formula & symmetry & system & functional & remark & result & experimental value \\
\hline
CdPb2SSe2 & P-3m1 & - & r2SCAN+rVV10 & - & computed smallest direct gap 0.859 eV & - \\
AgSTeTl & I2_12_12_1 & - & MACE-MPA-0 (machine-learned potential) & without LO-TO splitting & highest zone-center phonon frequency 214 cm⁻¹ & - \\
InN3ScY & I4mm & - & r2SCAN & - & volume 13.0 Å³ per atom & - \\
Al3Bi2GaP2 & R3m & -0.75% (0001) biaxial strain & r2SCAN+SOC & - & volume 25.6 Å³ per atom & - \\
CoFe2 & P-3m1 & -3% (0001) biaxial strain & PBEsol & - & density of states within about 0.2 eV of the Fermi level 0.563 states/eV per atom; spin polarisation near the Fermi level -3.29 %; largest spin moment on one atom 2.658 μB; energy relative to the unstrained cell 31.62 meV/atom; mean in-plane stress, positive in tension -15.63 GPa & - \\
GeSc2Zn3 & R-3m & - & HSE06 & - & density of states within about 0.2 eV of the Fermi level 0.441 states/eV per atom; shear modulus (Hill average) 46.79 GPa; Young's modulus (Hill average) 117.9 GPa; elastic constant C11 163.8 GPa; elastic constant C12 53.79 GPa; elastic constant C13 63.93 GPa & - \\
BaMg4Sr & Imm2 & using the BaSrAl4 cell parameters & LDA & - & computed band gap 0.00 eV & - \\
CuGaPt2 & Pmmm & - & PBEsol & - & density of states within about 0.2 eV of the Fermi level 0.256 states/eV per atom; mean Fermi velocity 8.482 10⁵ m/s; shear modulus (Hill average) 65.33 GPa; Young's modulus (Hill average) 178.3 GPa; Drude plasma energy (mean over directions) 6.514 eV; resistivity times mean free path, ρλ (mean over directions) 11.23 10⁻¹⁶ Ω m² & - \\
Al3MgSr & I-4m2 & - & HSE06 & - & density of states within about 0.2 eV of the Fermi level 0.225 states/eV per atom; shear modulus (Hill average) 39.33 GPa; Young's modulus (Hill average) 93.75 GPa; elastic constant C11 86.33 GPa; elastic constant C12 32.18 GPa; elastic constant C13 27.52 GPa & - \\
rock-salt sodium bromide & - & - & HSE06+BSE & - & refractive index at 589 nm with excitons 1.886 & refractive index = 1.615 (n infinity, electronic limit, no wavelength) \\
GaTi3Zn2 & P4/mmm & -0.75% (001) biaxial strain & HISS & - & volume 15.2 Å³ per atom & - \\
CHf2O & I4_1/amd & - & SevenNet-l3i5 (machine-learned potential) & - & bulk modulus 262 GPa & - \\